First-principles data

Pu₂MnTl₃Te₆ in C2/m / r2SCAN+rVV10 / shortest Mn–Te bond length: 2.91 Å / shortest Pu–Te bond length: 3.09 Å / shortest Tl–Te bond length: 3.38 Å
GaIr₅Mg₂Si₂ in P4/mbm / r2SCAN meta-GGA / shortest Ir–Si bond length: 2.35 Å / shortest Ir–Ga bond length: 2.63 Å / shortest Mg–Si bond length: 2.66 Å
CaY2 in P-3m1 / r2SCAN meta-GGA / nearest-neighbour Y–Y distance: 3.54 Å / nearest-neighbour Ca–Ca distance: 3.68 Å
AgCa₂N in R3m / r2SCAN meta-GGA / shortest Ca–N bond length: 2.41 Å / shortest Ca–Ag bond length: 3.19 Å